DFT results

formula, space group, method, ΔEf [eV/atom], experiment
rhombohedral Cr3MoO6, "R3, no. 146", r2SCAN+U+rVV10, -2.26, -
PbLu2S4, Pnma, r2SCAN, -1.86, -
monoclinic Ca2RhIrO6, "C2/m, no. 12", r2SCAN, -1.93, -
monoclinic KNi3(PO4)(P2O7), "P2_1/c, no. 14", r2SCAN+U, -2.17, -
CaB2C6, Fmm2, HSE06, -0.17, -
orthorhombic GdNi2Ga, "Pmma, no. 51", r2SCAN, -0.52, -
monoclinic In3Se2S2, "C2/m, no. 12", r2SCAN, -0.67, -
triclinic Tl2CN2, "P-1, no. 2", HSE06+D3, 0.17, -
hexagonal NbS, "P-6m2, no. 187", r2SCAN, -1.07, -
chalcopyrite ZnSnP2, "I-42d, no. 122", r2SCAN+rVV10, -0.27, formation enthalpy -86.6 kJ/mol
wurtzite MgTe, -, r2SCAN, -1.06, "formation enthalpy -209.3 kJ/mol (wurtzite, 298 K)"
Pd3Si, Pnma, r2SCAN, -0.61, formation enthalpy -253 kJ/mol (298 K)
Cs2PtH6, Fm-3m, r2SCAN, -0.48, -
ZnRh2O4 spinel, -, r2SCAN, -1.15, -
trigonal LaPu2O6, "P-3m1, no. 164", r2SCAN, -3.48, -
tetragonal MgZn3Se4, "I-42m, no. 121", HSEsol, -0.99, -
tetragonal La2Co2O3Te2, "I4/mmm, no. 139", r2SCAN, -1.99, -
Sr2IrN2, I4/mmm, r2SCAN, -0.71, -
monoclinic Li7Ti5O12, "C2/m, no. 12", r2SCAN, -2.86, -
tetragonal CdZnSi2As4, "I-4, no. 82", r2SCAN, -0.23, -
tetragonal Ni3Rh4, "I4/mmm, no. 139", r2SCAN, 0.05, -
trigonal LaIr2O6, "P-31m, no. 162", r2SCAN, -1.67, -
tetragonal KCdAs, "P4/nmm, no. 129", r2SCAN+rVV10, -0.56, -
ZnBeGe2N4, Pmn21, r2SCAN, -0.53, -